At the r²SCAN level, LuTaN₂ (P6₃/mmc) shows a density of 13.80 g/cm³, a mean distance to the nearest neighbour of 2.249 Å, a lattice constant a of 3.131 Å, a lattice constant c of 10.88 Å and a mean distance from the Lu site to its 6 nearest neighbours of 2.289 Å.
At the GGA-PBEsol level, LiBaAs (P63/mmc) shows a volume of 26.3 Å³/atom.
According to r²SCAN, CaMgRh2C2 (Fmmm) has a volume of 14.9 Å³/atom.
According to GGA-PBEsol, Li₂HfO₃ (Cmmm) (remark: without LO-TO splitting) has a top optical phonon of 641 cm-1.
According to r²SCAN, SiSn (Cm) (P = 3 GPa) has a lowest optical phonon at the zone centre (negative if imaginary) of 44.29 cm⁻¹.
According to r²SCAN, LiTiRuP (F-43m) has a theoretical band gap of 1.21 eV.
At the r²SCAN level, Sn₂ZnN (P6₃/mmc) shows a theoretical band gap of 0.00 eV.
At the optPBE-vdW level, GaAl₂BSb₄ (Pm) (remark: without LO-TO splitting) shows a top optical phonon of 493 cm-1.
At the LDA (VWN) level, ScInAl₂N₄ (P-4m2) ((100) biaxial strain, ε = +1.2%) shows a theoretical smallest direct gap of 1.861 eV.
At the GGA-PBEsol level, IrCu₈ (I4/mmm) (ε_[110] = -1.5%, uniaxial) shows a lowest optical phonon at the zone centre (negative if imaginary) of 125.6 cm⁻¹.
At the r2SCAN+SOC level, LuY₄ (I4/m) shows a density of states within about 0.2 eV of the Fermi level of 1.643 states/eV per atom.
According to PET-OMAD-S (machine-learned potential), YSc2InN (P4/mmm) (+1.5% uniaxial strain along [110]) (remark: without LO-TO splitting) has a top optical phonon of 481 cm-1.